Q: What does spin-polarised G0W0@r2SCAN give for KCrS₂ (No. 166) (start: r²SCAN)?
A: The E(lowest empty d) − E_CBM (G0W0, r2SCAN starting point) is 0.00 eV.